Simulation summary

At the LDA level, Ti2Nb2CN3 (P4/mmm) shows a DOS within ~0.2 eV of EF of 0.427 states/eV per atom.

According to LDA, the (100) facet of magnesium gallium arsenide MgGaAs (C2) (11.1 Å film) has a DOS within ~0.2 eV of EF of 0.086 states/eV per atom.

At the r²SCAN level, TaV2Ge6 (C222) shows a DOS within ~0.2 eV of EF of 0.494 states/eV per atom.

At the GGA-PBEsol level, ZrAuCu (P-6m2) shows a DOS within ~0.2 eV of EF of 0.601 states/eV per atom, an average band velocity magnitude at EF of 4.923 10⁵ m/s, a G_VRH of 54.67 GPa, a Hill-averaged Young's modulus of 146.4 GPa, an elastic constant C11 of 259.3 GPa and an elastic constant C12 of 141.2 GPa.

According to GGA-PBEsol, the (100) facet of Nb-Au compound Nb8Au (I4/mmm) (14.5 Å film) has a DOS within ~0.2 eV of EF of 1.115 states/eV per atom.

According to GGA-PBEsol, the (100) facet of Pd-Ni compound PdNi2 (Immm) (5.2 Å film) has a DOS within ~0.2 eV of EF of 1.969 states/eV per atom, a DOS spin polarization near EF of -83.91 % and a max. atomic spin moment ms of 0.821 μ_B.

According to SG4, the (110) facet of hafnium tantalum carbide HfTaC2 (P4/nmm) (9.0 Å film) has a DOS within ~0.2 eV of EF of 0.214 states/eV per atom.

According to GGA-PBEsol, the (001) facet of titanium tungsten oxide TiWO3 (C2/m) (13.3 Å film) has a DOS within ~0.2 eV of EF of 0.562 states/eV per atom.

According to r²SCAN, the scandium silicide Sc2Si3 (Fdd2) has a DOS within ~0.2 eV of EF of 0.353 states/eV per atom.

According to optB88-vdW, the Ag-Cu compound Ag8Cu (P-1) has a DOS within ~0.2 eV of EF of 0.247 states/eV per atom.

According to LDA, the (11-20) facet of La-Ag-In compound La2AgIn3 (P3m1) (7.3 Å film) has a DOS within ~0.2 eV of EF of 0.964 states/eV per atom.

According to r²SCAN, the (001) facet of calcium indium iridium germanide CaIn2Ir4Ge4 (I-42m) (13.1 Å film) has a DOS within ~0.2 eV of EF of 0.409 states/eV per atom.

At the GGA-PBEsol level, the Hf-Mo-Ru compound Hf2MoRu (P4/mmm) shows a DOS within ~0.2 eV of EF of 0.753 states/eV per atom, an average band velocity magnitude at EF of 5.540 10⁵ m/s, a G_VRH of 83.42 GPa, a Hill-averaged Young's modulus of 218.8 GPa, an elastic constant C11 of 312.3 GPa and an elastic constant C12 of 149.6 GPa.

According to HSE, the (10-11) facet of europium (P63/mmc) (11.6 Å film) has a DOS within ~0.2 eV of EF of 1.055 states/eV per atom, a DOS spin polarization near EF of 24.04 % and a max. atomic spin moment ms of 7.526 μ_B.

According to optB88-vdW, the (110) facet of Ta-W-Ir compound TaW4Ir5 (P4/mmm) (3.9 Å film) has a DOS within ~0.2 eV of EF of 0.907 states/eV per atom.

At the GGA-PBEsol level, the (11-20) facet of Nb4InB2P (P-6m2) (8.2 Å film) shows a DOS within ~0.2 eV of EF of 0.512 states/eV per atom.

According to r²SCAN+rVV10, the (11-20) facet of La-Rh-Co compound La6RhCo2 (P-31m) (3.5 Å film) has a DOS within ~0.2 eV of EF of 1.104 states/eV per atom.

At the HSE level, the Fe-Pt-Pd-Ni compound Fe5PtPdNi3 (P4mm) shows a DOS within ~0.2 eV of EF of 0.380 states/eV per atom, a DOS spin polarization near EF of -41.16 % and a max. atomic spin moment ms of 3.360 μ_B.

According to GGA-PBEsol, the (100) facet of Hf-Au compound Hf2Au3 (P4/nmm) (3.5 Å film) has a DOS within ~0.2 eV of EF of 0.902 states/eV per atom.

According to TM, the (100) facet of lanthanum rhodium palladium phosphide LaRhPdP2 (P4/nmm) (4.2 Å film) has a DOS within ~0.2 eV of EF of 0.858 states/eV per atom.

According to GGA-PBEsol, PdZnIn4 (P4/mmm) has a DOS within ~0.2 eV of EF of 0.355 states/eV per atom, a G_VRH of 26.34 GPa, a Hill-averaged Young's modulus of 69.58 GPa, an elastic constant C11 of 105.6 GPa, an elastic constant C12 of 52.08 GPa and an elastic constant C13 of 46.59 GPa.

According to GGA-PBEsol, the (110) facet of Ta-Ru compound Ta5Ru3 (P4/mmm) (6.7 Å film) has a DOS within ~0.2 eV of EF of 0.961 states/eV per atom.

According to r²SCAN, the (110) facet of zirconium titanium vanadium nitride ZrTi2V2N5 (I4/mmm) (8.5 Å film) has a DOS within ~0.2 eV of EF of 0.535 states/eV per atom.

According to r²SCAN, the (110) surface of HfRuFeGa (F-43m) (4.3 Å film) has a DOS within ~0.2 eV of EF of 0.569 states/eV per atom, a DOS spin polarization near EF of -46.32 % and a max. atomic spin moment ms of 2.711 μ_B.